Calculated properties

| compound | space group | system | theory | remark | result |
|---|---|---|---|---|---|
| Ta(NMe2)5 adsorbed on GaN(0001), with NH2 on three in four of the top Ga atoms and NH3 on the rest | - | coverage 0.95 per nm², intact | HSE06-D3//r²SCAN+rVV10 | not checked against measurements; the slab has an unscreened polarization field | adsorption energy (negative if bound) -0.85 eV |
| the reaction SiClI3* → SiI3* + Cl* on Si-terminated Mo5Si3(110) | - | - | rev-vdW-DF2 | this method missed its lab check | activation barrier from the adsorbed reactant 0.57 eV; energy of the transition state relative to the gas-phase reactant -1.95 eV |
| amorphous oxide with a metal composition of In:Ga:Zn = 1:4:1 | - | O atom (bonded to 3 Ga; 2.88 Å from the defect) at an O vacancy (charge +2; the missing O was bonded to 3 Ga; nearest metals Ga at 2.4 Å, Ga at 2.7 Å, Ga at 2.9 Å, Ga at 3.3 Å and Ga at 3.5 Å) | r2SCAN meta-GGA | such values missed their lab check; a learned potential made the glass | quadrupole coupling C_Q of ¹⁷O 4.68 MHz; field-gradient asymmetry η 0.36 |
| the aqueous cleavage of the Zn-S bond of Zn(OH)(H2O)2-SH (a cluster model of ZnS) by acid hydrolysis with H3O⁺ | - | 3 further explicit waters, etchant at 1 mol/L, hydrolysis | r²SCAN-D4/SMD//B3LYP-D4 | this method missed its lab check; includes the metal's uptake of water; the metal may hold too few waters | Gibbs energy of the reactant complex relative to the separated reactants (25 °C) -44.1 kJ/mol; Gibbs energy of the transition state relative to the separated reactants (Zn-S breaks, 25 °C) 11.8 kJ/mol; Gibbs energy of the product complex relative to the separated reactants (25 °C) -10.0 kJ/mol |
| amorphous Al2O3/amorphous In3GaZn2O8 heterostructure | - | O atom (bonded to 1 H at 0.99 Å, 1 Al at 1.75 Å and 1 In at 2.17 Å; bonded to the added H; 0.7 Å into the amorphous In3GaZn2O8 from the interface) at an O vacancy with added H (charge +3; 1.2 Å into the amorphous In3GaZn2O8 from the interface) in a stack | HSE06 ΔSCF | atoms' shifts narrowly missed their lab check; one small model of the interface; includes a wider rearrangement of the stack; atoms move off their sites; the passivant doesn't stay bonded at the defect | core-level O 1s binding-energy shift (relative to the same atom without the defect) 2.73 eV |
| gaseous Ir(CO)(NO) | - | name: carbonyl(nitrosyl)iridium | G0W0@ωB97X-D3(BJ)//ωB97X-D3(BJ) | not checked against measurements | binding energy of occupied level 1 (counted from the highest, with levels of like energy grouped) 8.7 eV; binding energy of occupied level 2 (counted from the highest, with levels of like energy grouped) 9.3 eV; binding energy of occupied level 3 (counted from the highest, with levels of like energy grouped) 10.1 eV; binding energy of occupied level 4 (counted from the highest, with levels of like energy grouped) 10.3 eV; binding energy of occupied level 5 (counted from the highest, with levels of like energy grouped) 15.7 eV; binding energy of occupied level 6 (counted from the highest, with levels of like energy grouped) 16.2 eV |
| bare Ta(110) | - | C atom (in C3H9Si; bonded to 3 H and Si) of the adsorbed product of the step SiHMe3 → SiMe3* + H*, coverage 0.81 per nm² | PBEsol ΔSCF on r²SCAN+rVV10 geometries | its lab check passed, but had no case like this; the product may have lower forms | core-level C 1s binding energy (from the Fermi level, calibrated to one measured line) 283.87 eV |
| fluorinated bixbyite Y2O3(111) with 3.1 F/nm² | - | reaction Y* + 3 F* + H2(g) → Y vacancy + YHF2(g) + HF(g) at a top Y atom (originally bonded to 3 O and 3 F), periodic surface cell, 1.94 nm² in area | r²SCAN+rVV10 | this method missed its lab check on which materials etch | overall reaction energy per atom removed 11.14 eV |
| amorphous oxide with a metal composition of In:Ga:Zn = 1:2:1 | - | O atom (bonded to 1 In, 1 Ga and 2 Zn; 2.87 Å from the defect) at an O vacancy (charge +2; the missing O was bonded to 2 In and 1 Ga; nearest metals Ga at 2.4 Å, In at 2.4 Å, In at 2.4 Å, Zn at 3.0 Å and In at 3.6 Å) | HSE06 on r²SCAN geometries | such values missed their lab check; a learned potential made the glass | quadrupole coupling C_Q of ¹⁷O 3.95 MHz |
| monoclinic ZrO2 | - | Tc atom occupying a Zr lattice site (Tc_Zr), charge 0, spin 3/2, about C1 symmetry, nucleus: O with 1 Tc at 2.02 Å and 2 Zr at 2.12 to 2.18 Å, 2.02 Å from the atom with the most spin | HSE06 hybrid DFT | - | principal ¹⁷O hyperfine value (smallest in size) -0.37 MHz; principal ¹⁷O hyperfine value (middle in size) -4.81 MHz; principal ¹⁷O hyperfine value (largest in size) 5.93 MHz; core-polarization part of the isotropic ¹⁷O hyperfine coupling 2.66 MHz |
| short-circuited Ru(0001)/Hf0.5Zr0.5O2(111)/Ru(0001) capacitor with a polar Pca2_1 film | - | 6 cation planes thick, ordered alloy, hcp Ru strained to fit the film, single domain, polarization counted from cubic fluorite, with Ga in place of all the outermost cations and 1/2 O removed for each outermost cation at its top interface, polarized toward the top interface | LDA on r²SCAN+rVV10 geometries | not checked against measurements; an interface reacted | shift of the top interface's electron barrier from the stoichiometric interface's 0.64 eV |
| NbAl3 | I4/mmm | D022 structure, in tension along [101], other stresses relaxed | r2SCAN meta-GGA | - | transverse strain (along [010], at 15% tensile strain) -3.6 %; transverse strain (along [010], at 17.5% tensile strain) -5.0 %; transverse strain (along [010], at 20% tensile strain) -6.9 % |
| Al3Sc | Pm-3m, cubic | Y atom occupying a Sc lattice site (Y_Sc), chemical-potential range limited by precipitation of the pure elements or by vacancies forming spontaneously, without other compounds as competing phases | PBEsol on r²SCAN geometries | not checked against measurements | solution energy (Al-rich, Y from bulk Y) -1.66 eV; solution energy (Sc-rich, Y from bulk Y) 0.23 eV |
| α-Al2O3 | R-3c | Ge on Al's site next to La on Al's site, charge +2, spin 1/2, about C1 symmetry, nucleus: Al with 6 O at 1.78 to 2.24 Å, 2.24 Å from the atom with the most spin | DD-PBE0 on HSE06 geometries | the isotropic part lacks core polarization | isotropic ²⁷Al hyperfine coupling a -22.4 MHz; axial ²⁷Al hyperfine coupling b (A∥ = a + 2b) -0.28 MHz |
| HfC | Fm-3m, cubic | Ir_i diffusion | PBEsol on r²SCAN geometries | not checked against measurements | migration barrier (in all three dimensions) 1.94 eV; solution energy at the highest saddle (against bulk Ir) 9.95 eV; energy of the true interstitial above the lowest form, where it takes a host atom's site 1.07 eV; migration barrier as a true interstitial, never resting on a host atom's site 0.86 eV |
| HfZrO4 | P21, monoclinic | Rh atom occupying a Hf lattice site (Rh_Hf), ordered alloy | DD-RSH-CAM | - | emission width at 300 K (hole capture at charge -2) 0.76 eV |
| bond cleavage in SiH3CH3* giving SiH2CH3* + H* on Si-terminated C54-TiSi2(111) after preadsorption of 15.4 F atoms nm⁻² | - | slab area 1.36 × 10⁻¹⁴ cm² per cell | RPBE//rev-vdW-DF2 | the layer has a lower arrangement that the search missed; the surface itself rearranges; counts from the reactant's rearranged layer; the top may be too high, as its layer is in a higher form than the reactant's; may include a further rebuilding of the surface | energy of the transition state relative to the gas-phase reactant 3.06 eV |
| interstitial H near the interface of nitrided SiO2 on the polar faces of 4H-SiC | - | 4.7 Å into the 4H-SiC from interface 2, the C face, (000-1), of 4H-SiC against nitrided SiO2, bonded to 1 C at charge +1, bonded to 4 Si at charge -1 | HSE06 hybrid DFT | one site in one model; its depth differs with its charge; this method missed its lab check; includes rebonding | mass-weighted displacement ΔQ between the charge states (+1/-1) 4.4 amu^½ Å |
| monoclinic Ga2O3 | - | O vacancy next to a Li atom occupying a Ga lattice site (V_O–Li_Ga), charge -1, spin 1/2, on the O site with 3 Ga at a mean 1.91 Å and the Ga site with 6 O at a mean 2.00 Å, about C1 symmetry, nucleus: O with 3 Ga at 1.84 to 1.95 Å, 3.53 Å from the atom with the most spin | r²SCAN on HSE06 geometries | this charge is never the stable one | quadrupole coupling eQVzz/h of ¹⁷O 5.68 MHz; net spin on the atom (in its Voronoi cell) 0.018 electrons |
| hydroxylated wurtzite ZnO(0001) with a bridging OH density of 5.6 × 10¹⁴ cm⁻² | - | surface O atom (bonded to H and Zn, and to Sn of the adsorbate; donating an H bond to O; 0.6 Å above the adsorbate-free surface's top heavy atom) beside the adsorbed product of the step O-H* + Sn(iPr)(NMe2)3 → O-Sn(iPr)(NMe2)2* + HNMe2, surface coverage 0.92 nm⁻² | r²SCAN on r²SCAN+rVV10 geometries | the slab has an unscreened polarization field; the product may have lower forms | Bader charge of O (ground state) -1.32 e; Bader charge of O (with the core hole, counting its charge) -0.86 e |
| α-AlF3(01-12) with one added AlF3 unit | - | ligand transfer F* + Al(CH3)3 → CH3* + AlF(CH3)2, which hands CH3 to the added Al atom (originally bonded to 5 F; already with 2 CH3 in place of as many F), 1.92 nm² cell | HSE06-D3(BJ)//r²SCAN+rVV10 | r2SCAN+rVV10 missed its lab check on barriers; a lower path may exist; other bonds change too; the product has a lower form; the saddle may be that of another motion | overall barrier (largest rise from any state to a later one, desorption included) 3.24 eV |
| second transition state of Si-O bond rupture in the wet etching of SiO2 by aqueous OH⁻ (cluster model Si(OH)F2-OSiH3) | - | 4 further explicit waters, etchant at 1 mol/L, associative path; at this point: 2 H transfers | ωB97M-V/SMD//B3LYP-D4 | - | Si-O Wiberg bond order (bond to the leaving group) 0.67; intrinsic atomic orbital charge on the central Si 1.96 e; intrinsic atomic orbital charge on the leaving O -1.03 e |
| reaction HCOOH* → HCOO* + H* on Ir(211) precovered with 1.6 hfac per nm² | - | 1.82 nm² cell, hfac: hexafluoroacetylacetonate | rev-vdW-DF2 | this method missed its lab check on clean surfaces' barriers; the clean surface's cell may differ in width | energy of the transition state less that on the clean surface, both relative to the gas -0.19 eV |
| clean (110)-oriented tungsten surface | - | one impact of a neutral 35 eV Ar atom, incidence: normal, aim offset: 0.1 Å from center of widest top-layer gap, impact parameters: 1.57 Å (W, top) and 1.73 Å (W, top), slab: 0 K, depth origin: highest host atom (negative = above) | r²SCAN molecular dynamics | one trajectory, not a mean | kinetic energy of the projectile (at 37.9 fs) 5.53 eV; kinetic energy of the projectile (at 78.5 fs) 4.37 eV; kinetic energy of the projectile (at 104.1 fs) 6.14 eV; kinetic energy of the projectile (at 127.6 fs) 6.43 eV; kinetic energy of the projectile (at 151 fs) 6.38 eV |
| Bi_4 on θ-TaN(0001) terminated by 1 ML NH at the next N sites | - | without surface reaction | RPBE | the same calculation in r2SCAN+rVV10 missed its lab check; an idealized termination | energy of the heaped or upright form less the flat-lying form -1.59 eV |
| Pt | Fm-3m, cubic | kink on the close-packed B-type step (triangular microfacet) on the (111) surface, using the kinked (17 19 9) surface without reconstruction, kink separation 12.5 Å, terraces of width 8.0 Å | LDA on rescaled PBEsol geometries | the same calculation in r2SCAN+rVV10 missed its lab check; not converged with the slab's thickness or the k-mesh | kink formation energy 321 meV; mean distance between thermal kinks (estimated at 25 °C for independent kinks) 36000 nm; mean distance between thermal kinks (estimated at 200 °C for independent kinks) 360 nm; mean distance between thermal kinks (estimated at 400 °C for independent kinks) 35 nm |
| initially clean buckled-dimer Si(100)-p(2×2) with 13.5 F atoms added per nm² | - | one impact of a neutral 50 eV Ar atom, perpendicular incidence, impact site 0.1 Å from the centre of the largest hollow among the top atoms, path missing F (0.5 Å below the top) by 1.44 Å and Si (3.5 Å below the top) by 0.89 Å, slab temperature 0 K, depth origin at the host's highest atom, increasing downward | r²SCAN molecular dynamics | one trajectory, not a mean | kinetic energy of the slab (at 0.8 fs) 0.00 eV; kinetic energy of the slab (at 5 fs) 0.00 eV; kinetic energy of the slab (at 9.2 fs) 0.00 eV; kinetic energy of the slab (at 13.4 fs) 0.02 eV; kinetic energy of the slab (at 17.7 fs) 0.46 eV; kinetic energy of the slab (at 22.2 fs) 2.66 eV |
| single V atom adsorbed on monolayer WSe2 | - | - | transition-state theory on PBEsol with r²SCAN+rVV10's prefactor | the same calculation in r2SCAN+rVV10 missed its lab check on barriers; a closer site of lower spin may have been missed | rate per path of hopping in the easiest direction (25 °C) 33 s⁻¹; rate per path of hopping in the easiest direction (100 °C) 6600 s⁻¹; rate per path of hopping in the easiest direction (250 °C) 2.8e+06 s⁻¹; rate per path of hopping in the easiest direction (400 °C) 8.1e+07 s⁻¹ |
| gaseous Si(OMe)3(Me-amd) | - | name: (N,N'-dimethylacetamidinato)trimethoxysilane | PBE0-D3(BJ)//ωB97X-D3(BJ) | not checked against measurements | vertical ionization energy 7.88 eV; adiabatic ionization energy 7.39 eV |
| SiO2 (amorphous, surface OH: 4.1 nm⁻²) | - | band of the bend of OH bonded to Si (mixed with the motion of the slab's own bonds; the 3rd highest in wavenumber of 3 such; one mode per cell) at the reacting site before the step O-H* + O-Hf(OH)3* → (O)2Hf(OH)2* + H2O (earlier: HfCl4 binds at O-H and loses Cl as HCl, then H2O replaces the grafted group's Cl with OH, releasing HCl (three times)), computational cell 1.5 nm² in area | rev-vdW-DF2 | not checked against measurements; one small patch, and a learned potential made the glass | infrared intensity (per cell, field normal to the surface) 51 km/mol |
| amorphous indium gallium oxide with an atomic In:Ga ratio of 1:2 | - | Ga atom (bonded to 5 O at 1.89 to 1.97 Å), defect-free, melt-quenched sample 3 | HSE06 on r²SCAN geometries | such values missed their lab check; a learned potential made the glass | quadrupole coupling C_Q of ⁷¹Ga -10.1 MHz |
| O-covered Ru(0001) surface | - | 15.7 oxygen atoms per square nanometer | r²SCAN+rVV10 on rescaled rev-vdW-DF2 geometries | the same calculation in rev-vdW-DF2 missed its lab check on pure metals | mean adsorption energy per O atom (O taken from gaseous H2O minus H2, negative if exothermic) 0.02 eV |